DFT results

When iridium fluoride (IrF4) (Fdd2) is calculated with DFT (r2SCAN), the other spins edge below the valence band top is 0.28 eV and the other spins edge above the conduction band bottom is 1.67 eV. We ran r2SCAN+rVV10 on barium neptunium sulfide (Ba2NpS4) (Pbam) and found that its other spins edge below the valence band top is 0.75 eV and its other spins edge above the conduction band bottom is 0.93 eV. When C14H38N4NiO10 (P-1) is calculated with r2SCAN+rVV10, the other spins edge below the valence band top is 1.14 eV and the other spins edge above the conduction band bottom is 0.00 eV. We ran r2SCAN+rVV10 on UCl3·6H2O (P2/c) and found that its other spins edge below the valence band top is 4.42 eV and its other spins edge above the conduction band bottom is 0.09 eV. We ran DFT (r2SCAN) on Ca2CmSbO6 (Pc) and found that its other spins edge below the valence band top is 0.63 eV and its other spins edge above the conduction band bottom is 0.07 eV. We ran r2SCAN+U on CsNiAsF6 (C2) and found that its other spins edge below the valence band top is 0.14 eV and its other spins edge above the conduction band bottom is 0.84 eV. We ran r2SCAN+U on K3NpO2F5 (I4_1/a) and found that its other spins edge below the valence band top is 0.68 eV and its other spins edge above the conduction band bottom is 0.29 eV. When cesium lithium plutonium bromide (CsLiPuBr5) (C2/c) is calculated with r2SCAN+U, the other spins edge below the valence band top is 1.05 eV and the other spins edge above the conduction band bottom is 1.70 eV.